First-principles data

[WC] GaLiSSe [I2₁2₁2₁] (remark: doubtful: it includes the strain energy of another functional's geometry): energy relative to the composition-weighted average of LiGaS₂ and LiGaSe₂ in their I-42d forms = 4.335 meV atom⁻¹